First-principles data

Formula; Space group; System; Functional; Remark; Result
orthorhombic SnZn₄Se₅; Imm2, no. 44; under biaxial strain of +1% in the (001) plane; LDA; -; calculated smallest direct gap 1.143 eV
rhombohedral Ca₂Rh₃Sb; R3̄m, no. 166; -; PBEsol; without LO-TO splitting; top optical phonon 275 cm⁻¹
LiO; C2/m; at 6 GPa; PBEsol; -; "longest distance from Li to its first shell of neighbours 1.987 Å; change in volume -7.056 %"
tetragonal MgAgCu; P4/nmm, no. 129; -; PET-MAD-S 1.6 (machine-learned potential); -; "shear modulus (Hill average) 29.32 GPa; Young's modulus (Hill average) 77.60 GPa; elastic constant C11 94.01 GPa; elastic constant C12 66.20 GPa; elastic constant C13 66.71 GPa; elastic constant C33 76.82 GPa"
trigonal MgCd₂Zn₃Te₆; P3m1, no. 156; -; PBEsol+D3(BJ); -; hole mass (harmonic mean over directions) 0.279 m_e
ScLiZnAl; F-43m; -; PET-OMAD-S (machine-learned potential); -; "longitudinal speed of sound in a polycrystal 5.743 km/s; transverse speed of sound in a polycrystal 3.360 km/s; elastic Debye temperature 442.4 K"
trigonal SrCa₂P₂; P3̄m1, no. 164; -; PET-OMAD-S (machine-learned potential); -; bulk modulus 41 GPa
Cu2InBTe3Se; P1; -; HSE06; -; energy of formation -0.21 eV per atom